indium gallium zinc oxide (space group No. 10), Ga on the Zn site, Ga and Zn ordered in rows, charge +1, atom: O with 3 Ga at 1.90 to 1.95 Å and 1 Zn at 2.42 Å, 1.9 Å from the defect
functional: HSE06 ΔSCF on r2SCAN geometries
remark: such values missed their lab check
core-level O 1s binding-energy shift (relative to the same site in the perfect crystal): 0.83 eV
core-level O 1s binding-energy shift (relative to the mean over O's sites in the perfect crystal): 1.10 eV